First-principles data

cuprite (cuprous oxide) was studied in r2SCAN, where its top of the phonon bands (120-site supercell, without LO-TO splitting) equals 648 cm-1.